When the Mo-Ti pair (Mo on Cu's site and Ti on Cu's site) in Cu (Fm-3m) (108-site supercell, 2.49 Å apart, on lattice sites 2.53 Å apart, sharing 4 host neighbours) is calculated with r2SCAN, the Mo site moment, m(Mo) is 0.00 μB and the Ti site moment, m(Ti) is 0.00 μB.
We ran ωB97M-V/C-PCM//B3LYP-D4 with no outer waters and a literature proton hydration energy on the aqueous equilibrium [Ti(C6H7O7)(OH)(H2O)3]²⁺ ⇌ [Ti(C6H6O7)(OH)(H2O)2]⁺ + H2O + H⁺ (ligand, in any protonation state: citrate) (remark: the same calculation in ωB97M-V/SMD missed its lab check) and found that its pK_a at 25 °C is -14.0.
When the aqueous cleavage of the Si-Cl bond of Si(SiH3)3-Cl (a cluster model of silicon after a halogen's etch) by water (6 further explicit waters, in pure water, direct path with no adduct) is calculated with PBE0-D3(BJ)/SMD//B3LYP-D4 (remark: this method missed its lab check), the free energy of the pre-reaction complex with respect to the isolated reactants at 25 °C is 26.0 kJ/mol, the ΔG‡ relative to separated reactants (Si-O forming, Si-Cl breaking, H transfer, 25 °C) is 34.5 kJ/mol and the Gibbs free energy change from the separated reactants to the product complex at 25 °C is -7.0 kJ/mol.
We ran r2SCAN+rVV10//rev-vdW-DF2 on atomic O adsorbed on Ir(211) precovered with 1.6 (MeCp) per nm² (1.82 nm² cell) (remark: the same calculation in rev-vdW-DF2 missed its lab check on clean surfaces) and found that its ΔE_form (ref. H₂O(g) and H₂(g)) is -0.23 eV.
We ran LAK on r2SCAN geometries on an O atom (bonded to 3 In; 2.53 Å from the defect) at an O vacancy holding one H (charge +1; as H on metal; the missing O was bonded to 3 In and 1 Ga; nearest metals In at 2.1 Å, Ga at 2.2 Å, In at 2.2 Å, In at 2.5 Å and In at 3.4 Å) in a-In-Ga-O (cation ratio In:Ga = 3:1) (remark: such values missed their lab check; a learned potential made the glass) and found that its NQCC C_Q for ¹⁷O is 5.42 MHz.
When the reaction H2O* + I* → HI* + OH* on Al-terminated NiAl(100) is calculated with optB88-vdW//rev-vdW-DF2 (remark: not checked against measurements), the ΔE of reaction with adsorbates at infinite separation is 0.80 eV.
When Zr(NMe2)4 adsorbed on Ge(100)-(2×1), with one OH and one H on each dimer, and every OH on the same side of the row (coverage 0.78 per nm², intact) is calculated with r2SCAN+rVV10 (remark: at best metastable, as a reacted form is lower in r2SCAN+rVV10), the Q_Bader(adsorbate), net is 0.05 e and the vacuum level shift upon adsorption is 0.13 eV.
We ran rev-vdW-DF2 on HCl* on Ni/Si-terminated NiSi(111) precovered with 2.6 H*/nm² (1.16 nm² cell) (remark: this method missed its lab check on clean surfaces) and found that its adsorption energy (negative values indicate binding) is -0.22 eV and its adsorption energy penalty vs. the clean surface (positive = weaker binding) is 0.05 eV.
When a C atom (in a molecule with no bond to the surface; bonded to 3 H and S) of intact adsorbed MeSO3H on (101) face of alpha-cristobalite SiO₂ with 2.4 O-bound trimethylsilyl groups and 2.4 OH groups per square nanometre (coverage 0.61 per nm²) is calculated with r2SCAN ΔSCF on r2SCAN+rVV10 geometries (remark: its lab check passed, but had no case like this; one of several forms of this termination), the C 1s core ionization energy (relative to the vacuum level of the surface with no adsorbate, calibrated using one experimental peak) is 290.90 eV.
We ran HSEsol on Be on Si's site next to S on C's site in 4H-SiC (P63mc) (in its lowest form at each charge) (remark: not checked against measurements) and found that its defect relaxation volume for q = 0 is 6.4 Å^3, its biaxial strain coefficient of the formation energy, (001) plane, tensile strain positive, charge state q = 0 is -170 meV/%, its rate of change of the formation energy with uniaxial-stress tensile strain along [100], q = 0, lowest value over orientations is -71 meV/% and its rate of change of the formation energy with uniaxial-stress tensile strain along [100], q = 0, highest value over orientations is -64 meV/%.
We ran HSE06 on Si dangling bond back-bonded to two Si and one O near the Al₂O₃/Si(001) interface (0.6 Å into the Si from interface 1, the upper (001) face of Si against Al2O3, total charge 0, reaction: among the atoms of Si-H + HCl, a step that breaks Si-H and O-H and forms Si-Cl, Al-O and H-H) (remark: one path at one site in one model; a more direct path may be much lower; not checked against measurements) and found that its ΔE‡ (forward) is 1.19 eV.
We ran r2SCAN on r2SCAN+rVV10 geometries on a free-standing (-111) film of 6 cation layers cut from monoclinic (P21/c) HfO2 (with 2 H2O taken up on each face per 44 Å² cell) (remark: not checked against measurements; sensitive to the arrangement of H) and found that its absolute vacuum-level difference between the two surfaces is 0.00 eV.
When Hg on Sn's site in rutile SnO2 (P42/mnm) (charge +1, spin 1/2, about C2h symmetry, nucleus: Sn with 6 O at 2.05 to 2.11 Å, 3.65 Å from the atom with the most spin, mean of 4 alike) is calculated with HSE06 (remark: the isotropic part lacks core polarization), the smallest-magnitude principal value of the ¹¹⁹Sn hyperfine tensor is 14.9 MHz, the A(¹¹⁹Sn) principal value (middle in magnitude) is 17.1 MHz and the largest-magnitude ¹¹⁹Sn A-tensor principal component is 17.3 MHz.
We ran LAK with a full core hole on r2SCAN geometries on the O atom (of those within 4 Å) whose 1s level changes most at an O vacancy (charge +2) in a-Ga-Zn-O (cation ratio Ga:Zn = 1:1) (remark: such values missed their lab check; a learned potential made the glass; most sites include a lasting rearrangement of the glass) and found that its mean change in the oxygen K-edge X-ray absorption onset energy of the same atom on introducing the defect (36 sites) is -0.04 eV, its ΔE_onset (O K-edge XAS, same atom with defect minus without, min over 36 sites) is -1.04 eV, its shift in the O K-edge onset energy relative to the same atom in the defect-free structure, highest value among 36 sites is 1.13 eV, its standard deviation (1σ) of the O K-edge absorption onset shift over 36 sites is 0.52 eV, its mean shift of the O K-edge absorption onset for the 12 sites coordinated by 2 Ga and 1 Zn, relative to the same atom in the defect-free structure is -0.09 eV and its mean shift of the O K-edge absorption onset for the 3 sites coordinated by 2 Ga and 2 Zn, relative to the same atom in the defect-free structure is 0.26 eV.
We ran PBEsol on HSE06 geometries on an N vacancy (charge +3; 3.4 Å into the GaN from the interface; nearest its centre are Ga at 2.4 Å, Ga at 2.4 Å and Ga at 2.4 Å) in a stack of SiO₂ on (1-100)-oriented GaN (remark: atoms' shifts narrowly missed their lab check; one small model of the interface) and found that its defect-induced initial-state Ga 2p binding-energy shift for one atom 2.4 Å from the defect center (lower-valued of 2 site types at that distance) is 1.94 eV, its defect-induced initial-state Ga 2p binding-energy shift averaged over 2 atoms 2.4 Å from the defect center (higher-valued of 2 site types at that distance) is 2.08 eV, its defect-induced initial-state Ga 2p CLS of a single atom at 2.8 Å from the centre of the defect is 1.80 eV, its average initial-state N 1s BE shift due to the defect for the 4 atoms in the lower-valued of 2 groups 3.2 Å from its center is 1.36 eV, its defect-induced initial-state N 1s binding-energy shift averaged over 4 atoms 3.2 Å from the defect center (higher-valued of 2 site types at that distance) is 1.49 eV and its defect-induced initial-state Ga 2p CLS of a single atom at 3.2 Å from the centre of the defect is 1.35 eV.
We ran optB88-vdW//rev-vdW-DF2 on the reaction Pt(CH3)3(Cp)* → Pt(CH2)(CH3)2(Cp)* + H* on Si-terminated PtSi(011) (axes b < a < c) precovered with 17.7 Pt per nm² (1.58 nm² cell) (remark: the same calculation in rev-vdW-DF2 missed its lab check on clean surfaces' barriers; the barrier may be far too high, as the path may not begin at the reactant's lowest pose) and found that its transition-state energy relative to the gas-phase reactant is -1.26 eV.
When a Zn atom (bonded to 4 O; 2.58 Å from the defect) at an O vacancy with two H 2.2 and 4.7 Å away (charge +2; as one H on metal and a hydroxyl; the missing O was bonded to 2 In, 1 Ga and 1 Zn; the metals nearest to the vacant site are Zn at 2.0 Å, Ga at 2.1 Å, In at 2.5 Å, In at 2.9 Å and Ga at 3.2 Å) in a-InGaZnO (In:Ga:Zn = 1:2:1) is calculated with HSE06 on r2SCAN geometries (remark: such values missed their lab check; a learned potential made the glass), the QCC C_Q for Zn-67 is -22.9 MHz.
When a surface O atom (bonded to H and Ga, and to Mo of the adsorbate; donating an H bond to O; 1.4 Å below the adsorbate-free surface's top heavy atom) beside the adsorbed product of the step O-MoF5* + H2O → O-MoF4(OH)* + HF (earlier: MoF6 binds at O-H and loses F as HF) on amorphous InGaZnO₄ bearing 6.9 OH groups per square nanometer (coverage 0.86 per nm²) is calculated with r2SCAN+rVV10 (remark: one small patch, and a learned potential made the glass; the surface is metastable, as it has a lower form; the product may have lower forms), the oxygen–hydrogen bond length is 0.97 Å, the oxygen–gallium bond length is 2.00 Å, the O–Mo bond length to the adsorbate is 2.04 Å and the H-to-acceptor separation in the H bond donated to oxygen is 2.27 Å.
We ran r2SCAN + T-matrix on a Be atom occupying an In lattice site in bixbyite In₂O₃ (Ia-3, cubic) (C2-symmetric In site, charge +3, Be relaxed off the site) (remark: not checked against measurements; the defect's scattering is probably a little low; a charged defect's resonance can depend on the cell's size) and found that its lowest phonon resonance frequency (sharp or broad resonance) in the scattering phase shifts is 2.3 THz.
We ran r2SCAN+rVV10 on Sb_2 on clean GaAs(110) (unreacted with the surface) (remark: this method missed its lab check) and found that its energy of the non-flat (heaped or upright) geometry referenced to the flat-lying geometry is 1.06 eV.
When Si₃N₄/Si(111) interface with a nearby nitrogen vacancy (4.5 Å into the amorphous Si3N4 from interface 1, at a site bonded to 3 Si) is calculated with HSE06 (remark: one site in one model; a metastable level; this method missed its lab check), the mass-weighted distortion ΔQ (+1/0) is 2.6 amu^½ Å.
We ran HSE06 on a pair made of a Li atom occupying a Ga lattice site and a Fe atom occupying a Ga lattice site in hexagonal GaN (charge 0, spin 5/2, about C1 symmetry, nucleus: Ga with 4 N at 1.93 to 1.95 Å, 4.51 Å from the atom with the most spin) (remark: the ground state is unsure; may be spin-contaminated) and found that its CQ(⁶⁹Ga) is 13.6 MHz, its asymmetry parameter η is 0.11, its spin density integrated over the atom's Voronoi cell is -0.005 electrons, its site-projected net spin of s character (PAW sphere) is -0.006 electrons, its integrated p spin density inside the atomic PAW sphere is -0.010 electrons and its Nd↑ − Nd↓ in the atom's PAW sphere is 0.010 electrons.
We ran rev-vdW-DF2 on I* on Si-terminated NbSi₂(10-12) with O preadsorbed at a coverage of 11.7 nm⁻² (1.53 nm² cell) (remark: the surface itself rearranges; the layer rearranges into a higher form than its reference, and a lower one may exist; the layer has a lower arrangement that the search missed; may include a further rebuilding of the surface) and found that its minimum bond length from adsorbed-species iodine to surface silicon is 2.69 Å and its minimum bond length from adsorbed-species iodine to surface niobium is 3.03 Å.
We ran PBEsol on (Zn, Hf) co-doped layered hexagonal Al₀.₆₇Sc₀.₃₃N with 4.17% Zn and 4.17% Hf on the cation sites, layers held flat (stress-free, one quasi-random Al28Sc16Hf2Zn2N48 cell) (remark: not checked against measurements) and found that its lattice parameter a is 3.456 Å and its lattice constant c is 4.314 Å.
We ran rev-vdW-DF2 with HSE06 band edges on a Si atom occupying an Al lattice site in indium aluminum arsenide InAl₃As₄ (P-43m, cubic) (an ordered alloy, with the pure elements as reservoirs) (remark: not checked against measurements) and found that its energy of defect formation with the Fermi level at the gap centre is 1.35 eV and its favored charge state for the Fermi level at the gap center is 1 e.
We ran PBEsol on HSE06 geometries on a pair made of a Zn atom occupying an Al lattice site and a Mg atom occupying an Al lattice site in alpha-Al₂O₃ (R-3c, rhombohedral) (charge +1, spin 3/2, about C1 symmetry, nucleus: O with 3 Al at 1.88 to 2.05 Å, 6.18 Å from the atom with the most spin) and found that its isotropic part of the ¹⁷O hyperfine tensor is -6.77 MHz, its ¹⁷O anisotropic HFCC A_aniso (A∥ = A_iso + 2A_aniso) is -24.3 MHz, its e²qQ/h for ¹⁷O is -7.12 MHz and its spin density integrated over the atom's Voronoi cell is 0.463 electrons.
We ran LC-ωPBE-D3(BJ)/SMD//B3LYP-D4 on NH₂O⁻-induced Si–C bond scission in Si(OSiH₃)₂(OH)–CH₃ (low-k OSG cluster model) in aqueous solution (3 further explicit waters, etchant at 1 mol/L, associative path) (remark: this method missed its lab check; the change with temperature is unreliable; B3LYP-D4 and ωB97M-V disagree, so the saddle may be misplaced) and found that its log10 of the Eyring rate constant per bond (s⁻¹) at 80 °C and 1 M etchant is -10.0.
When a vanadium atom occupying a Ti lattice site in anatase TiO₂ (charge -1, spin 1, about C2v symmetry, nucleus: O with 1 V at 1.93 Å and 2 Ti at 1.94 to 1.95 Å, 1.93 Å from the atom with the most spin) is calculated with PBEsol on HSE06 geometries, the isotropic part of the ¹⁷O hyperfine tensor is 2.18 MHz, the ¹⁷O anisotropic HFCC A_aniso (A∥ = A_iso + 2A_aniso) is -2.33 MHz, the e²qQ/h for ¹⁷O is 0.02 MHz and the spin density integrated over the atom's Voronoi cell is -0.009 electrons.
We ran rev-vdW-DF2 on dissociation of adsorbed MoF₅ into MoF₄* and F* on Si-terminated MoSi₂(112) (tetragonal phase) bearing 6.5 CH₃ per nm² (1.24 nm² cell) (remark: this method missed its lab check on clean surfaces' barriers; the layer has a lower arrangement that the search missed; the saddle has no imaginary mode on a rigid slab; the surface itself rearranges; the layer rearranges into a higher form than its reference, and a lower one may exist; may include a further rebuilding of the surface) and found that its transition-state energy relative to the gas-phase reactant is -0.67 eV and its change in apparent activation energy relative to the clean surface, both measured from the gas phase is 1.92 eV.
When an In atom (with a share of the trapped electrons; neighbours O at 2.14, 2.19 and 2.23 Å; nearest metal Ga at 2.99 Å; 1.63 Å from the defect) at an O vacancy (charge 0; the missing O was bonded to 1 In and 2 Ga; nearest metals In at 1.6 Å, Ga at 1.8 Å, Ga at 2.1 Å, In at 2.9 Å and In at 3.6 Å) in amorphous In-Ga-Zn oxide (In:Ga:Zn = 2:3:1) is calculated with r2SCAN ΔSCF (remark: not checked against measurements; a learned potential made the glass), the In 3d binding energy relative to the average for indium in the defect-free film is -0.78 eV.
We ran r2SCAN+rVV10 on the etch step Cl2(g) → 2 Cl (each on 1 Cu), with the surface's Cu-Cu formed, and Cu-Cu and Cu-Cu parted (Cl2 breaking its Cl-Cl bond) on bare Cu2O(111) (1.24 nm² cell) (remark: the surface is metastable, as it has a lower form; charges from the smooth valence density) and found that its net Bader charge on the atoms originating from the gas, with the products adsorbed is -1.09 e.
We ran HSE06 on an N vacancy with extra O near the Si₃N₄/SiO₂ interface (0.7 Å into the amorphous Si3N4 from interface 1) (remark: one site in one model) and found that its integrated spin density in charge state +1 is 0.00 μB, its O–Si bond length, the shortest bond of the O atom, in charge state +1 is 1.639 Å and its IAO partial charge on O (charge state +1) is -0.92 e.